First-principles data

We ran vdW-DF-cx on YRh$_{4}$Si$_{6}$ [No. 121] and found that its D(E) averaged from about 0.4 eV below to about 0.4 eV above E$_{F}$ is 0.313 states/eV per atom.

We ran HSE06 on TaTiSi4 [P2/c] and found that its D(E) averaged from about 0.4 eV below to about 0.4 eV above E$_{F}$ is 0.224 states/eV per atom.

We ran WC on ordered Al$_{0.5}$In$_{0.5}$ [No. 59] (remark: doubtful: the k-mesh, or the interpolation on it, may be too coarse) and found that its D(E) averaged from about 0.4 eV below to about 0.4 eV above E$_{F}$ is 0.436 states/eV per atom.

When Zn$_{6}$Se$_{5}$Te [No. 164] is calculated with HSE06, the D(E) averaged from about 0.4 eV below to about 0.4 eV above E$_{F}$ is 0.110 states/eV per atom.

We ran PBEsol on Ru2Ni [Pnma] (on the lattice of Co2Ni) and found that its D(E) averaged from about 0.4 eV below to about 0.4 eV above E$_{F}$ is 0.896 states/eV per atom.

When Hf$_{2}$Zr$_{2}$NbS$_{10}$ [No. 156] (at 2 GPa) is calculated with rev-vdW-DF2, the D(E) averaged from about 0.4 eV below to about 0.4 eV above E$_{F}$ is 0.216 states/eV per atom.

When CoRu$_{5}$Sn$_{6}$ [No. 12] is calculated with PBEsol, the D(E) averaged from about 0.4 eV below to about 0.4 eV above E$_{F}$ is 1.085 states/eV per atom, the spin polarization near E$_{F}$ is -23.79 % and the highest spin moment of any atom is 1.142 μ_B.

When Hf$_{3}$Rh$_{5}$ [No. 55] is calculated with PBEsol, the D(E) averaged from about 0.4 eV below to about 0.4 eV above E$_{F}$ is 0.463 states/eV per atom, the Hill-averaged shear modulus G$_{H}$ is 73.99 GPa, the VRH-averaged elastic modulus E is 199.1 GPa, the Hill-averaged Poisson ratio is 0.345, the longitudinal wave speed c$_{L}$ in a polycrystal is 4.773 km s⁻¹ and the v$_{t}$ (polycrystal) is 2.319 km s⁻¹.